First-principles data

DFT (r2SCAN) predicts that a neutral Zn monovacancy (V$_{\mathrm{Zn}}$) (next to 4 Pt and 4 Zn) in orthorhombic La$_2$Pt$_5$Zn$_5$ in Pmmm, No. 47 (24-atom supercell, referenced to the pure elements) has a ΔE$_f$ of 1.3 eV.
DFT (PBEsol) predicts that a neutral Se monovacancy (V$_{\mathrm{Se}}$) in a sheet of Hf$_3$S$_2$SeTe$_3$ (36-atom supercell, referenced to the pure elements) has a ΔE$_f$ of 3.7 eV.
r2SCAN+D3(BJ) gives a neutral Cd-on-Sn antisite (Cd$_{\mathrm{Sn}}$) (site 3 of 3) in monoclinic Cd$_2$Sn$_3$ZnO$_6$ in Cm, No. 8 (24-atom supercell, referenced to the pure elements) a ΔE$_f$ of 2.1 eV.
DFT (PBEsol) predicts that a neutral Co-on-Ni antisite (Co$_{\mathrm{Ni}}$) in tetragonal Mo$_2$CoNi in P4/mmm, No. 123 (32-atom supercell, referenced to the pure elements) has a ΔE$_f$ of 0.0 eV.
AM05 gives a neutral Ag monovacancy (V$_{\mathrm{Ag}}$) (site 2 of 2) in hexagonal PdAuAg$_6$ in P$\bar{6}$m2, No. 187 (24-atom supercell, referenced to the pure elements) (remark: doubtful: it includes the strain energy of another functional's geometry) a ΔE$_f$ of 1.4 eV.
DFT (r2SCAN) predicts that a neutral Hf monovacancy (V$_{\mathrm{Hf}}$) (next to 5 Ge, 6 Hf and 4 Ti) in orthorhombic Hf$_5$Ti$_5$Ge$_6$ in Amm2, No. 38 (32-atom supercell, referenced to the pure elements) has a ΔE$_f$ of 3.1 eV.
r2SCAN+rVV10 predicts that a neutral native Ge interstitial (Ge$_{\mathrm{i}}$) in monoclinic Ba$_2$GeO$_2$Te$_2$ in P2$_1$/m, No. 11 (28-atom supercell, referenced to the pure elements) has a ΔE$_f$ of 2.9 eV.
DFT (PBEsol) predicts that a neutral Cu-on-Pd antisite (next to 6 Cu, 3 In and 3 Pd) in Pd4Cu3In2 in C2/m (36-atom cell, from the pure elements) has a ΔE$_f$ of 0.6 eV.
OFR2 gives a neutral Lu monovacancy (V$_{\mathrm{Lu}}$) (site 4 of 4) in rhombohedral Sr$_3$Lu$_4$O$_9$ in R3, No. 146 (32-atom supercell, referenced to the pure elements) (remark: doubtful: it includes the strain energy of another functional's geometry) a ΔE$_f$ of 11.9 eV.
r2SCAN+rVV10 predicts that a neutral Ba monovacancy (V$_{\mathrm{Ba}}$) (site 2 of 2) in trigonal Ba$_3$MgFe$_2$O$_9$ in P$\bar{3}$m1, No. 164 (30-atom supercell, referenced to the pure elements) has a ΔE$_f$ of 9.9 eV.
DFT (r2SCAN) predicts that a neutral Cd-on-Te antisite (Cd$_{\mathrm{Te}}$) (site 1 of 6) in monoclinic CdHg$_2$Zn$_3$Te$_6$ in Pm, No. 6 (24-atom supercell, referenced to the pure elements) has a ΔE$_f$ of 2.1 eV.
OFR2 gives a neutral Zn monovacancy (V$_{\mathrm{Zn}}$) in tetragonal Ti$_2$Pt$_2$NiCuZn$_2$ in P$\bar{4}$m2, No. 115 (32-atom supercell, referenced to the pure elements) (remark: doubtful: it includes the strain energy of another functional's geometry) a ΔE$_f$ of 1.8 eV.
DFT (PBEsol) predicts that a neutral Mg vacancy in MgCdZnS3 in Cm (36-atom cell, from the pure elements) has a ΔE$_f$ of 5.7 eV.
DFT (r2SCAN) gives a neutral Si monovacancy (V$_{\mathrm{Si}}$) in trigonal Mg$_6$La$_2$Si$_3$ in P31m, No. 157 (66-atom supercell, referenced to the pure elements) a ΔE$_f$ of 2.1 eV.
DFT (PBEsol) predicts that a neutral La vacancy in LaY4 in R-3m (35-atom cell, Y-rich) has a ΔE$_f$ of 1.8 eV.
r2SCAN+D3(BJ)-ATM gives a neutral S-on-Te antisite (S$_{\mathrm{Te}}$) (site 1 of 3) in monoclinic In$_8$Te$_3$Se$_4$S in Pm, No. 6 (32-atom supercell, referenced to the pure elements) a ΔE$_f$ of -0.6 eV.
DFT (LDA) predicts that a neutral Ti monovacancy (V$_{\mathrm{Ti}}$) (site 1 of 2) in hexagonal ZnPbTi$_4$N$_2$ in P$\bar{6}$m2, No. 187 (32-atom supercell, referenced to the pure elements) (remark: doubtful: it includes the strain energy of another functional's geometry) has a ΔE$_f$ of 3.7 eV.
rVV10 predicts that a neutral Ni-on-Y antisite (Ni$_{\mathrm{Y}}$) in MgCu4Sn-type MgYNi$_4$ (24-atom supercell, referenced to the pure elements) has a ΔE$_f$ of 2.6 eV.
DFT (PBEsol) predicts that a neutral Ti monovacancy (V$_{\mathrm{Ti}}$) in trigonal CrTiHfN$_3$ in P3m1, No. 156 (24-atom supercell, referenced to the pure elements) (remark: not the ground state) has a ΔE$_f$ of 3.4 eV.
DFT (LDA) gives a neutral Mg-on-Ni antisite (Mg$_{\mathrm{Ni}}$) in cubic Mg$_3$Ni$_2$Ga in Fd$\bar{3}$m, No. 227 (24-atom supercell, referenced to the pure elements) (remark: doubtful: it includes the strain energy of another functional's geometry) a ΔE$_f$ of 1.1 eV.
hybrid DFT (HSE06) predicts that a neutral Y monovacancy (V$_{\mathrm{Y}}$) in rhombohedral YZrPSe in R3m, No. 160 (28-atom supercell, referenced to the pure elements) (remark: doubtful: it includes the strain energy of another functional's geometry) has a ΔE$_f$ of 3.1 eV.
r2SCAN+D4 gives a neutral native S interstitial (S$_{\mathrm{i}}$) in tetragonal CdZnS$_2$ in P$\bar{4}$m2, No. 115 (32-atom supercell, referenced to the pure elements) a ΔE$_f$ of 1.6 eV.
BLYP+D3 predicts that a neutral P-on-Cd antisite (P$_{\mathrm{Cd}}$) in trigonal LaAgCdP$_2$ in P3m1, No. 156 (30-atom supercell, referenced to the pure elements) has a ΔE$_f$ of 2.6 eV.
DFT (PBEsol) predicts that a neutral C vacancy (site 1 of 2) in Nb2TiC3 in C2/m (36-atom cell, from the pure elements) has a ΔE$_f$ of 0.2 eV.